PBEsol gives interstitial H at the (111) twin boundary in MnP-type NiSi (one solute atom per 1.14 nm²) (remark: not checked against measurements) an E_seg at the most stable site, relative to a bulk NiSi interstitial site (negative = bound) of -0.79 eV.